Simulation summary

Compound, System, Functional, Remark, Result
m-hafnium dioxide, "Os atom occupying a Hf lattice site (Os_Hf), net spin 2 μB at charge 0 and 1 μB at charge -1", r2SCAN + one-dimensional multiphonon theory with HSE06 coupling, "the host also self-traps holes; from an extrapolated curve; other routes probably dominate; such values missed their lab check badly, and real capture can be far faster", hole capture cross section by direct multiphonon emission at room temperature for the defect in charge state -1 1.8e-24 cm²
4H-carborundum, "interstitial Fe (Fe_i), net spin 3 μB at charge +1 and 2 μB at charge 0, in a metastable form at charge +1", HISS + one-dimensional multiphonon theory with HSE06 coupling, "from an extrapolated curve; other routes probably dominate; such values missed their lab check badly, and real capture can be far faster", electron capture cross section by direct multiphonon emission at room temperature for the defect in charge state +1 2.5e-19 cm²